Computed values

harmonic transition-state theory on rev-vdW-DF2 predicts that the conversion of adsorbed Mo(NH₃)Br₂ to adsorbed Mo(HBr)(NH₂)Br on Mo/N-terminated β-Mo₂N(001) (remark: this method missed its lab check on barriers) has a log10 of the forward rate coefficient in s⁻¹ at 200 °C of -4.3, a log10 of the forward rate coefficient in s⁻¹ at 300 °C of -1.3, a log10 of the forward rate coefficient in s⁻¹ at 400 °C of 0.8 and a base-10 logarithm of the reverse reaction rate constant in s⁻¹ at 300 °C of 9.7.
r2SCAN+rVV10 predicts that one Xe atom in methylated silica glass (SiCOH) with equal numbers of methyl groups and Si atoms (simulation cell Si₂₂C₂₂O₃₃H₆₆) (at one cell's lowest site, centred 2.68 Å from the nearest atom of the undisturbed glass, closest contact Xe to H 3.07 Å, at rest) (remark: the glass is a bond-switching model) has a Bader charge on Xe of 0.03 e, a Δr_max of the host atoms of 0.65 Å and a host strain energy of 0.04 eV.
r²SCAN predicts that B20 cobalt monosilicide (remark: not checked against measurements) has a ballistic conductance per unit area across the (001) plane of 0.0653 ×10¹⁵ S/m², a ballistic conductance per unit area across the (110) plane of 0.0657 ×10¹⁵ S/m², a ballistic conductance per unit area across the (111) plane of 0.0671 ×10¹⁵ S/m² and a ballistic conductance per area, mean over all planes of 0.0659 ×10¹⁵ S/m².
GGA-PBEsol gives a 4-atom In cluster on bare α-Al2O3(0001) (unreacted with the surface) (remark: the same calculation in r2SCAN+rVV10 missed its lab check; the flat form isn't level) an energy of the heaped or upright form less the flat-lying form of 0.55 eV.
RPBE predicts that an isolated Cu adatom at an Ag-alloyed close-packed step edge on Cu(100) (Ag in alternate edge sites) (remark: the same calculation in r2SCAN+rVV10 missed its lab check on barriers; the adatom is metastable, as it's lower once it enters or rearranges the surface; the added element's arrangement is assumed) has an E_d on the upper terrace (hop mechanism) of 0.505 eV, an E_a for hopping along the step foot of 0.404 eV, an E_hop for descent over the step (from the upper edge) of 0.681 eV, an Ehrlich–Schwoebel barrier for hopping (step-descent saddle energy minus terrace saddle energy) of 0.328 eV, an E_ex for descent of the step (from the upper edge) of 0.239 eV and an Ehrlich–Schwöbel barrier via atomic exchange (saddle-point energy at the step minus that on the terrace) of -0.114 eV.
r²SCAN predicts that fcc Rh Σ7 (321)[-111] symmetrical tilt boundary containing P (one solute atom per 0.81 nm²) (remark: not checked against measurements; the host has moments that may be an artifact) has a solute segregation energy at the as-cleaved fracture surface, no redistribution to more stable sites, relative to a substitutional site in bulk Rh (negative means attraction to the surface) of -2.54 eV.
r²SCAN predicts that a P–O defect pair (P_Si–Oᵢ) in β-silicon nitride (charge -1, Cs symmetry, atom: the defect's O, with 1 P, 9 N and 2 Si as neighbours) has an ω_E (stiffest axis, all other atoms clamped) of 977 cm^-1, an Einstein wavenumber along the intermediate principal axis (all other atoms fixed) of 423 cm^-1 and an Einstein-oscillator wavenumber ν̃_E for one atom vibrating along its axis of smallest force constant in an otherwise rigid lattice of 300 cm^-1.
RPBE//r2SCAN+rVV10 gives the reaction H2O(g) → OH* + H* (dissociative adsorption) at neighbouring atoms of two dimers in one row (bare Ge and bare Ge) on clean silicon (001) surface with a 2×1 reconstruction (2.36 nm² cell) (remark: r2SCAN+rVV10 missed its lab check on barriers; a state with two lone dangling bonds may have a lower, spin-polarized form) a relative energy of the transition state (zero = separated reactants) of 0.64 eV and a reverse barrier of 1.03 eV.
PBEsol on r2SCAN+rVV10 geometries gives perovskite SrTiO₃ with 1 Sc_Ti and 1 Nb_Ti substitutions in 4 formula units (lowest arrangement found, stress-free, space group P1, pseudocubic axes a ≤ b ≤ c) (remark: not checked against measurements) a mean Sr Born charge Z* parallel to a of 2.50 e, a mean Born effective charge Z*_bb of Sr of 2.50 e, a mean Born effective charge Z*_cc of Sr of 2.61 e, a mean Ti Born charge Z* parallel to a of 6.73 e, a mean Born effective charge Z*_bb of Ti of 6.73 e and a mean Born effective charge Z*_cc of Ti of 6.48 e.
PBEsol ΔSCF on r2SCAN+rVV10 geometries gives a surface Co atom (bonded to 9 Co, and to O of the adsorbate; 0.1 Å above the adsorbate-free surface's top heavy atom; one of 4 alike) beside intact adsorbed MoO2Cl2 on bare Co(0001) surface (coverage 1.19 per nm²) (remark: its lab check passed, but had no case like this; partly dissociated, with a bond stretched by over 18%; at best metastable, as a reacted form is lower; about the mean of a spin-split line) a Co 2p3/2 binding energy shift relative to the substrate peak of -0.18 eV.
r²SCAN gives an O atom (bonded to 1 Ga and 2 Zn; to 1 Ga and 3 Zn without the defect; 2.68 Å from the defect) at an O vacancy (charge +2; the missing O was bonded to 1 Ga and 2 Zn; nearest metals Zn at 2.6 Å, Zn at 2.8 Å, Zn at 2.9 Å, Ga at 2.9 Å and Ga at 3.5 Å) in non-crystalline InGaZnO₄ (remark: not checked against measurements; a learned potential made the glass; without the cell's charged background, about 0.2 eV higher per unit of positive charge; with the core hole its sign may differ) a ΔE_B(O 1s, initial state) with respect to the pristine-film O average of 0.31 eV and an initial-state O 1s core-level shift (CLS) from the same atom's binding energy in the pristine structure of -0.40 eV.
HSE06-D3(BJ)//r2SCAN+rVV10 predicts that the reaction Al* + 3 F* + 3 Hacac(g) → Al vacancy + Al(acac)3(g) + 3 HF(g) at a top Al atom (originally bonded to 5 F) on α-AlF3(01-12) at its fivefold site (1.92 nm² cell) (remark: r2SCAN+rVV10 missed its lab check on which materials etch) has an overall reaction energy per atom removed of 4.06 eV.
transition-state theory on HSE06-D3(BJ)//r2SCAN+rVV10 gives the reaction O-H* + Ru(EtCp)2 → O-Ru(EtCp)* + EtCpH (Ru(EtCp)2 = bis(ethylcyclopentadienyl)ruthenium) at a full inhibitor layer of (dimethylamino)trimethylsilane (bound by SiMe3(NMe2) + H* → SiC3H9* + C2H7N; 3.9 per nm²) on amorphous Ta₂O₅ surface bearing 4.7 OH groups per nm² (1.27 nm² cell, gas at 10 Pa) (remark: not checked against measurements; crowded by its periodic images; from a constrained structure, not a true saddle; one patch of a glass that a learned potential made; the slab has a lower form; with estimated vibrations) a log10 of the forward rate constant from the adsorbed state (s⁻¹) at 250 °C of -56.9.
ωB97M-V/SMD//B3LYP-D4 predicts that the third transition state of HF₂⁻ attack on the silicon nitride model cluster Si(NH₂)₂F-NHSiH₃ in aqueous solution (Si–N cleavage pathway) (3 further explicit waters, etchant at 1 mol/L, associative path; at this point: H transfer) has a Si-N Wiberg bond order (bond to the leaving group) of 0.51, an IAO net charge q(Si) of the central atom of 1.86 e and an IAO charge on the leaving N of -1.04 e.
HISS predicts that an Ir interstitial (Irᵢ) in monoclinic hafnium oxide [P2₁/c, #14] (net spin 2 μB at charge +5 and 1 μB at charge +4) (remark: an unsure charge correction; the host also self-traps holes; such values missed their lab check) has a vertical hole photoionization energy of the defect in charge state +5 of 1.33 eV.
scalar-relativistic CCSD(T) predicts that a free pair of neutral argon and titanium atoms (lowest electronic state found, relative to the separate atoms) (remark: not checked against measurements; less sure, as one determinant describes the pair poorly) has an interatomic potential at 0.6 Å of 519.6 eV.
PBE0-D3(BJ)/SMD//B3LYP-D4 with no outer waters predicts that the aqueous equilibrium [TaCl5(H2O)] + Cl⁻ ⇌ [TaCl6]⁻ + H2O (remark: the same calculation in ωB97M-V/SMD missed its lab check; the method's mean absolute error on like measurements is 8.8 log units) has a log₁₀ K_bind (25 °C) of 12.0.
HSE predicts that an N dangling bond (backed by two Si) with added H near the interface of SiO2 on Si3N4 (6.0 Å into the amorphous Si3N4 from interface 2) (remark: one site in one model) has a net spin moment, q = 0 of 0.00 μ_B.
r2SCAN with HSE06 band edges predicts that a W-for-Si substitution (W_Si) in 3C-silicon carbide [F-43m, #216] (with the pure elements as reservoirs) (remark: not checked against measurements) has a midgap formation energy of 3.59 eV and a ground-state defect charge for E_F − E_V = E_g/2 of 2 e.
HSE06+rVV10 on r2SCAN+rVV10 geometries predicts that single Au atom on Se-deficient freestanding monolayer 1T-HfSe₂, one Se atom removed from the top surface (remark: the same calculation in r2SCAN+rVV10 missed its lab check) has an E_ads at the most favorable site, referenced to the isolated atom, positive for binding of 4.53 eV, an E_TS − E_free atom for penetration through the sheet of -0.74 eV, a lowest-energy-site energy with respect to an adatom on the pristine monolayer of -3.30 eV and an energy at the top of the pass-through path measured from the adatom state on the pristine monolayer of 0.50 eV.
HSE06 ΔSCF on r2SCAN+rVV10 geometries predicts that a surface O atom (bonded to Si, and to Ge of the adsorbate; 0.4 Å below the adsorbate-free surface's top heavy atom) beside the adsorbed product of the step Ge-O-H* + HfCl4 → Ge-O-HfCl3* + HCl (earlier: GeCl4 binds at O-H and loses Cl as HCl, then H2O replaces the grafted group's Cl with OH, releasing HCl (three times)) on OH-terminated α-cristobalite SiO₂(101) bearing 4.9 single Si–OH groups per square nanometer (coverage 0.61 per nm²) (remark: its lab check passed, but had no case like this; the product may have lower forms) has an O 1s binding energy (referenced to the vacuum level of the adsorbate-free surface, calibrated to one measured line) of 537.61 eV and an O 1s binding energy shift relative to the substrate peak of -0.34 eV.
HISS + transition-state theory with a kT/h prefactor predicts that a near-interface Ga dangling bond with three N back-bonds at Al₂O₃/Al₀.₂₅Ga₀.₇₅N(0001) (0.9 Å into the Al0.25Ga0.75N from interface 1, the Ga face, (0001), of Al0.25Ga0.75N against Al2O3, total charge 0, reaction: Ga-H + HF → Ga-F + H2) (remark: one path at one site in one model; an end point may not be fully relaxed; the products have a lower arrangement; not checked against measurements) has a decadic logarithm of the ZPVE-corrected rate constant of the reverse reaction in s⁻¹ at 125 °C of 1.4 and a decadic logarithm of the ZPVE-corrected rate constant of the reverse reaction in s⁻¹ at 400 °C of 6.3.
PBEsol (partly with r2SCAN force constants) + T-matrix and Boltzmann transport predicts that a Ni-for-Al substitution (Ni_Al) in 2H-aluminum nitride (neutral, 3 unpaired electrons, 1e20 defects/cm³, averaged over directions) (remark: the same calculation in r2SCAN missed its lab check; leaves out scattering by the defect's spin or reorientation) has a phonon thermal conductivity k_ph at 300 K for a Casimir length of 20 nm of 28.4 W m-1 K-1, a phonon thermal conductivity k_ph at 300 K for a Casimir length of 100 nm of 59.3 W m-1 K-1 and a phonon thermal conductivity k_ph at 300 K for a Casimir length of 1000 nm of 102 W m-1 K-1.
r2SCAN+rVV10 gives a surface Ir atom (bonded to 9 Ir, and to N of the adsorbate; 1.1 Å below the adsorbate-free surface's top heavy atom) beside reacted SiMe3(NMe2) (split into C4H12NSi (on Ir and O) and CH3 (on O)) on Ir(111), with a quarter layer of O in fcc hollows (2×2) (coverage 0.98 per nm²) (remark: other products may be lower) a d_min(Ir–Ir) of 2.70 Å, a longest Ir–Ir bond length of 2.82 Å and a surface–adsorbate Ir–N bond length of 2.34 Å.